Simulation summary

[r2SCAN] MoPt2-type Pt₂W, species: W: energy to give off solid W = 0.71 eV per W atom, relative mass loss Δm/m0 for the first W removal step = 16.0 %